Simulation summary

densified glassy SiO<sub>2</sub>, one N2 molecule, diffusion bottleneck of a single cell, in an Si7O7 ring, centered 1.85 Å from the closest atom of the guest-free glass, closest contact d(N–O) = 2.38 Å | transition-state theory on r2SCAN+rVV10 (remark: not checked against measurements; the glass is a bond-switching model; uncertain by an order of magnitude or more; a real film may be far more permeable) | log_10 of the 25 °C dilute-gas permeability through that cell, expressed in mol s⁻¹ m⁻¹ Pa⁻¹ -58.8 | log_10 of the 200 °C dilute-gas permeability through that cell, expressed in mol s⁻¹ m⁻¹ Pa⁻¹ -42.9 | log_10 of the 400 °C dilute-gas permeability through that cell, expressed in mol s⁻¹ m⁻¹ Pa⁻¹ -34.7 | log_10 of the 900 °C dilute-gas permeability through that cell, expressed in mol s⁻¹ m⁻¹ Pa⁻¹ -26.4
amorphous hydrogenated silicon carbide (a-SiC:H) containing 42 at.% hydrogen (Si<sub>40</sub>C<sub>44</sub>H<sub>60</sub> model), one H2O molecule, diffusion bottleneck in a single cell, its center 1.59 Å from the closest atom of the guest-free glass, closest contact d(H···H) = 1.77 Å | transition-state theory on r2SCAN+rVV10 (remark: not checked against measurements; the glass is a bond-switching model; may hold only below about 10^5 Pa; what the saddle joins is unconfirmed; the barrier is only a lower bound for its path; a lower path may be missing; uncertain by an order of magnitude or more; a real film may be far more permeable) | log_10 of the 25 °C dilute-gas permeability through that cell, expressed in mol s⁻¹ m⁻¹ Pa⁻¹ -22.8